DFT results

| formula | case | functional | remark | infrared intensity (per cell, summed over both in-plane directions) [km/mol] |
|---|---|---|---|---|
| amorphous SiO$_2$ with 4.1 OH/nm² | band of the Hf-O stretch of OH bonded to Hf (one mode per cell) at the reacting site after the step (O)2HfCl2* + H2O → (O)2HfCl(OH)* + HCl (earlier: HfCl4 binds at O-H and loses Cl as HCl, then the grafted group loses Cl as HCl to another O-H), cell covering 1.5 square nanometres | GGA-PBEsol | not checked against measurements; one small patch, and a learned potential made the glass; the product may have lower forms; less sure, as it couples to atoms that were held; rough, from few k-points | 62 |